Simulation summary

With GGA-PBEsol, we obtain for FeNi4Al [No. 12] a formation energy per atom of -0.24 eV/atom.
With r2SCAN+rVV10, we obtain for Bi substituting for As (site 3 of 4) in InGa5N2As4 [Pm] (1 in 8) (remark: doubtful: it includes the strain energy of another functional's geometry) a ΔE_sub of 1.60 eV.
With r²SCAN, we obtain for TiTaMo2 [No. 99] a unit-cell parameter a of 3.157 angstrom, a cell parameter along the c axis of 6.561 angstrom, a mass density of 10.68 g/cm^3, an average nearest-neighbor distance of 2.733 angstrom and a minimum distance between any two atoms of 2.690 angstrom.
Calculations on Se at the O position (site 1 of 3) in NaPb2O6I [No. 14] (substituted fraction x = 1/24) with HSE yield a unit-cell parameter a of 5.996 angstrom, a cell length b of 5.799 angstrom, a cell parameter along the c axis of 10.42 angstrom, an avg. dopant–NN distance of 2.506 angstrom and a ΔV/V (per-atom volumes) of 6.125 %.